First-principles data

rev-vdW-DF2 run on Mo(CH3NCH2) adsorbed on the Mo/N-terminated (001) surface of β-Mo2N finished: Mo-N bond length of the adsorbed species = 2.08 Å, C-N bond length of the adsorbed species = 1.47 Å